First-principles data

compound & functional & remark & result \\
\hline
P21/m PbTi3O7(100) on P42/mnm MgF2(100) & r2SCAN+rVV10 with HSE06 band edges & - & valence offset (film less substrate) 4.70 eV; conduction offset (film less substrate) -1.65 eV \\
R-3m NaInSe2(10-14) on I4mm Pb2ZrTiO6(110) [perovskite (100)] & r2SCAN+rVV10 with HSE06 band edges & - & valence offset (film less substrate) 0.70 eV \\
BaSiN$_2$(010) deposited on La$_2$Zr$_2$O$_7$(110) & r2SCAN+rVV10 with HSE06 band edges & - & valence offset (film less substrate) 3.11 eV; conduction offset (film less substrate) 1.70 eV \\
InGaN$_2$(110) [wurtzite (10-10)] deposited on MgF$_2$(101) & r2SCAN+rVV10 with HSE06 band edges & - & valence offset (film less substrate) 4.62 eV; conduction offset (film less substrate) -3.42 eV \\
Ag$_2$BaGeS$_4$(001) deposited on BaSe(100) & r2SCAN+rVV10 with HSE06 band edges & - & valence offset (film less substrate) 0.26 eV; conduction offset (film less substrate) -0.79 eV \\
La$_2$Hf$_2$O$_7$(110) deposited on cubic GaN(110) & r2SCAN+rVV10 with HSE06 band edges & - & valence offset (film less substrate) -1.18 eV; conduction offset (film less substrate) 1.72 eV \\
Pbam Bi2Al4O9(100) on Cmcm SnSe(010) & r2SCAN+rVV10 with HSE06 band edges & - & valence offset (film less substrate) -1.53 eV; conduction offset (film less substrate) 1.84 eV \\
RuGa$_2$(010) deposited on TeO$_2$(101) & r2SCAN+rVV10 with HSE06 band edges & - & valence offset (film less substrate) 2.60 eV; conduction offset (film less substrate) -0.94 eV \\
cubic CdS(110) deposited on AlInAs$_2$(100) [zincblende (110)] & r2SCAN+rVV10 with dielectric-dependent hybrid r2SCAN band edges & not checked against measurements & valence offset (film less substrate) -1.57 eV; conduction offset (film less substrate) -0.56 eV \\
InGaAs$_2$(112) [zincblende (110)] deposited on CuInSe$_2$(110), coincidence cell 2 & r2SCAN+rVV10 with HSE06 band edges & not checked against measurements & valence offset (film less substrate) 0.35 eV; conduction offset (film less substrate) 0.17 eV \\
MoSe$_2$(0001) deposited on Ta$_2$O$_5$(100) & r2SCAN+rVV10 with HSE06 band edges & - & valence offset (film less substrate) 3.47 eV; conduction offset (film less substrate) 0.19 eV \\
HfSe$_3$(001) deposited on Lu$_2$O$_3$(110) & r2SCAN+rVV10 with HSE06 band edges & - & valence offset (film less substrate) 0.78 eV; conduction offset (film less substrate) -4.11 eV \\